Computed values

Q: What does PET-OMat-S (machine-learned potential) give for a neutral vacancy on the titanium sublattice (3-fold site) in Ti₃Ta₂Al₂C₃ (R3̄m, No. 166) (pure-element reservoirs, 40-atom supercell)?
A: The E_f is 5.19 eV.

Task: estimate the r2SCAN result for a neutral cobalt-on-nickel antisite defect in TaCo₂Ni (P4/mmm, No. 123) (pure-element reservoirs, 32-atom supercell).
Answer: E_f 0.22 eV

Task: estimate the PBEsol result for a neutral bromine-on-antimony antisite defect in La₅Sb₃Br (P6₃/mcm, No. 193) (pure-element reservoirs, 36-atom supercell).
Answer: E_f 0.28 eV

Q: What does HSE06 give for a neutral Al vacancy in Y2Sc3AlN6 (C2) (48-atom cell, from the pure elements) (remark: doubtful: it includes the strain energy of another functional's geometry)?
A: The E_f is 8.02 eV.